Calculated properties

At the PET-OMAD-S (machine-learned potential) level, HfVWC2 (space group R3m) shows a C44 of 108.0 GPa, a ν (Hill average) of 0.276, a polycrystalline longitudinal sound velocity of 5.688 km s⁻¹, a polycrystalline transverse sound velocity of 3.163 km s⁻¹ and an elastic Debye temperature θ_D of 460.7 K. According to MACE-MPA-0 (machine-learned potential), VNbN2 (space group P-3m1) has a C44 of 126.1 GPa, a ν (Hill average) of 0.305, a polycrystalline longitudinal sound velocity of 8.402 km s⁻¹, a polycrystalline transverse sound velocity of 4.454 km s⁻¹ and an elastic Debye temperature θ_D of 689.4 K. According to PET-OMAD-S+D3(BJ) (machine-learned potential), In3Sc2N5 (space group R-3m) has a C44 of 96.94 GPa. At the GGA-PBE level, palladium (space group Fm-3m) shows a C44 of 72.43 GPa, a ν (Hill average) of 0.370, a polycrystalline longitudinal sound velocity of 4.524 km s⁻¹, a polycrystalline transverse sound velocity of 2.052 km s⁻¹ and an elastic Debye temperature θ_D of 277.1 K. Experimentally, it has a C44 of 71.7 GPa (single crystal, 300 K, adiabatic), a Poisson's ratio of 0.394 (fcc, 298 K, annealed), a longitudinal speed of sound of 4.599 km/s (298 K, quasi-isotropic), a transverse speed of sound of 1900 m/s (fcc) and a Debye temperature of 270 K (resistivity, high-temperature value, from about a third of theta to theta). At the EAM (force field) level, W3TaFe8 (space group P3m1) shows a C44 of 87.37 GPa. At the GGA-PBEsol level, B2 ScAg (space group Pm-3m) shows a C44 of 48.83 GPa, a ν (Hill average) of 0.325, a polycrystalline longitudinal sound velocity of 4.622 km s⁻¹, a polycrystalline transverse sound velocity of 2.354 km s⁻¹ and an elastic Debye temperature θ_D of 292.3 K. At the rigid-ion Morse (force field) level, Mg3ZnSi2O8 (space group R-3m) shows a C44 of 95.85 GPa, a ν (Hill average) of 0.271, a polycrystalline longitudinal sound velocity of 8.957 km s⁻¹, a polycrystalline transverse sound velocity of 5.024 km s⁻¹ and an elastic Debye temperature θ_D of 783.2 K. At the PET-OMat-S (machine-learned potential) level, MoWCo6 (space group P-6m2) shows a C44 of 115.9 GPa. At the PET-OMAD-S (machine-learned potential) level, Sn2Ge3Si3 (space group R3m) shows a C44 of 26.87 GPa. According to Stillinger-Weber (force field), Hg2Zn2S3Se (space group P3m1) has a C44 of 24.69 GPa, a ν (Hill average) of 0.342, a polycrystalline longitudinal sound velocity of 4.237 km s⁻¹, a polycrystalline transverse sound velocity of 2.077 km s⁻¹ and an elastic Debye temperature θ_D of 243.9 K. According to PET-MAD-S 1.6 (machine-learned potential), Sn3Si5 (space group P3m1) has a C44 of 28.82 GPa. According to GGA-PBE, LaSH (space group P4/nmm) has a C44 of 44.11 GPa, a ν (Hill average) of 0.270, a polycrystalline longitudinal sound velocity of 4.911 km s⁻¹, a polycrystalline transverse sound velocity of 2.755 km s⁻¹ and an elastic Debye temperature θ_D of 347.1 K. At the PET-OMAD-S (machine-learned potential) level, YSc2In2N5 (space group R3m) shows a C44 of 83.91 GPa, a ν (Hill average) of 0.260, a polycrystalline longitudinal sound velocity of 6.964 km s⁻¹, a polycrystalline transverse sound velocity of 3.964 km s⁻¹ and an elastic Debye temperature θ_D of 568.0 K. At the GGA-PBEsol level, Mg4HfN4 (space group P-43m) shows a C44 of 71.85 GPa, a ν (Hill average) of 0.269, a polycrystalline longitudinal sound velocity of 7.088 km s⁻¹, a polycrystalline transverse sound velocity of 3.985 km s⁻¹ and an elastic Debye temperature θ_D of 562.1 K. At the SevenNet-0 (machine-learned potential) level, Sr2RuNbO6 (space group P4/mmm) shows a C44 of 48.42 GPa. At the SevenNet-l3i5 (machine-learned potential) level, Pd3Ni3GeSi2 (space group P-6) shows a C44 of 57.98 GPa, a ν (Hill average) of 0.388, a polycrystalline longitudinal sound velocity of 5.175 km s⁻¹, a polycrystalline transverse sound velocity of 2.217 km s⁻¹ and an elastic Debye temperature θ_D of 316.4 K.